Crystal; Symmetry; Case; Method; Remark; net spin moment [μ_B/atom]
Mn3NiP; P4/mmm; -; r2SCAN meta-GGA; not the ground state; 2.2
TiTa3O8; P2/m; -; HSE06 hybrid DFT; -; 0.1
Li2NiCr3O8; R-3m; -; PBE+U; -; 0.6
CrTi5ZrN7; I4mm; +3.6% shear strain between [001] and [100]; GGA-PBEsol; -; 0.1
V2WTiO8; Pm; -; r²SCAN+rVV10; -; 0.3
CrHfCN; R3m; -; GGA-PBEsol; not the ground state; 0.6
CeB6; Pm-3m; -; GGA-PBE; -; 0.1
Mg3MnNi2; Fd-3m; -; GGA-PBE; -; 0.6
CdCoO3; P4/mmm; -; revTPSS; -; 0.5
Ba2RuTaO6; P4/mmm; ε_biax = +3.6% in the (001) plane; GGA-PBE; -; 0.1
Fe4Co3Ni; P4/mmm; -; revPBE; -; 2.1
MnGa4; Im-3m; under uniaxial strain of -3% in the [111] direction; GGA-PBE; -; 0.0